1. Si2N2O [Cmc21], O on N's site next to interstitial H, charge +1, spin 1/2, about C1 symmetry, nucleus: O with 2 Si at 1.61 to 1.62 Å, 2.42 Å from the atom with the most spin: HSE (remark: this charge is never the stable one) net p spin on the atom (in its PAW sphere) 0.016 electrons
2. α-quartz SiO2, boron substituting for silicon complexed with magnesium substituting for silicon, charge -2, spin 1/2, about C1 symmetry, nucleus: Si with 4 O at 1.59 to 1.64 Å, 3.73 Å from the atom with the most spin: HSE net spin on the atom (in its Voronoi cell) 0.000 electrons
3. gas-phase ion-pair formation e⁻ + SiMe(OEt)2 → Si(OEt)2⁺ + CH3⁻ + e⁻: ωB97M-V//ωB97X-D3(BJ) (remark: not checked against measurements) thermochemical threshold energy at 0 K 9.89 eV
4. Si–N bond cleavage by aqueous NH2O⁻ in the silicon nitride cluster model Si(OH)3-NH2, with 3 extra explicit water molecules and 1 M etchant, via an associative route: LC-ωPBE-D3(BJ)/SMD//B3LYP-D4 (remark: this method missed its lab check; ωB97M-V's Si-N barriers are far below those from measured etch rates) Gibbs energy barrier at 25 °C (largest rise from the reactants or any minimum reached first) 42.8 kJ/mol, log10 of the Eyring rate per bond in s⁻¹ (25 °C, 1 mol/L of etchant) 5.3
5. N-decorated O vacancy close to the interface of HfO2 on Si(001), 0.3 Å into the amorphous HfO2 from interface 1, the upper (001) face of Si against HfO2: r²SCAN (remark: one site in one model; the defect moves or rebonds away from this site; a nearby site is lower; not checked against measurements) binding energy (positive if bound) relative to a free N atom (Fermi level at mid-gap of Si) 7.08 eV, binding energy (positive if bound) relative to a free N atom (Fermi level at the CBM of Si) 7.46 eV
6. HfO2 in the monoclinic P21/c phase, La substituting on 3.12% of cation sites and F on 1.56% of anion sites, fully relaxed Hf31LaO63F supercell, one special quasi-random structure: r2SCAN+rVV10 mean static permittivity (at fixed strain) 17.6, lowest principal static permittivity (at fixed strain) 14.4, middle principal static permittivity (at fixed strain) 18.4, highest principal static permittivity (at fixed strain) 19.9
7. RbAu3Ga2 [Pnma], r2SCAN structure, axes b < c < a: HSE mean Fermi velocity 6.15 ×10⁵ m/s
8. CsCl-type RhAl(110) with an ordered adlayer of one H atom per primitive surface cell, (1×1) surface cell: r2SCAN + Boltzmann transport (remark: this method missed its lab check on pure metals; the layer's order was imposed; the layer has no moiré or disorder to scatter from) diffuseness 1 - p of electron scattering (share of drift momentum lost, 0 if specular) 0.103, added resistivity times thickness per surface of a thick film (averaged over current directions) 2.90 μΩ cm nm, added resistivity times thickness per surface of a thick film (current along [001]) 1.44 μΩ cm nm, added resistivity times thickness per surface of a thick film (current along [1-10]) 4.42 μΩ cm nm